Simulation summary

vdW-DF-cx gives the Zr-Co-Ag-Au compound Zr6Co4AgAu (I4/mmm) (+1% [001] uniaxial strain) a calculated energy band gap of 0.00 eV. revTPSS gives CuAl2PTe2 (I-4m2) a calculated energy band gap of 0.77 eV. SCAN+rVV10 predicts that Hg2Cd3SSe4 (R3m) (in the Hg2Zn3SSe4 lattice) (remark: doubtful: the gap is so narrow that the bands may be crossed or inverted) has a calculated energy band gap of 0.06 eV. WC predicts that the Mn-Fe compound MnFe (C2/m) has a calculated energy band gap of 0.00 eV.